We ran ωB97X-D3(BJ) on the vapor-phase ligand metathesis of ReF<sub>6</sub> with BCl<sub>3</sub> giving ReClF<sub>5</sub> and BCl<sub>2</sub>F and found that its transition-state entropy at 298 K and 1 bar (relative to the separated reactants, doublet path, step 2 of 2) is -170.0 J/(mol K) and its zero-point contribution to the transition-state enthalpy (relative to the separated reactants, doublet path, step 2 of 2) is 7.0 kJ/mol.

We ran ωB97X-D3(BJ) on the gas-phase ligand exchange Rh(EtCp)(cod) + AlCl3 → Rh(cod)Cl + Al(EtCp)Cl2 (cod: 1,5-cyclooctadiene) and found that its entropy change at 298 K and 1 bar from the separated reactants to the singlet activated complex of step 1 of 2 is -187.7 J/(mol K) and its change in zero-point energy from the free reactants to the transition state of step 1 of 2 on the singlet surface is 3.0 kJ mol⁻¹.

We ran ωB97X-D3(BJ) on the gas-phase reaction Ni(CH<sub>2</sub>CHCH<sub>2</sub>)<sub>2</sub> + SiH<sub>3</sub>N(CH<sub>3</sub>)<sub>2</sub> → Ni(CH<sub>2</sub>CHCH<sub>2</sub>)(N(CH<sub>3</sub>)<sub>2</sub>) + SiH<sub>3</sub>CH<sub>2</sub>CHCH<sub>2</sub> and found that its entropy change at 298 K and 1 bar from the separated reactants to the singlet activated complex of step 1 of 2 is -209.1 J/(mol K) and its change in zero-point energy from the free reactants to the transition state of step 1 of 2 on the singlet surface is 10.2 kJ mol⁻¹.

When the gas-phase oxygen transfer Ru(cymene) + N2O → RuO(cymene) + N2 (cymene: p-cymene) is calculated with ωB97X-D3(BJ) (ωB97X-V for some structures), the transition-state entropy at 298 K and 1 bar relative to the separated reactants, triplet path, step 1 of 2 is -163.7 J/(mol K) and the zero-point contribution to the transition-state enthalpy relative to the separated reactants, triplet path, step 1 of 2 is 3.9 kJ mol⁻¹.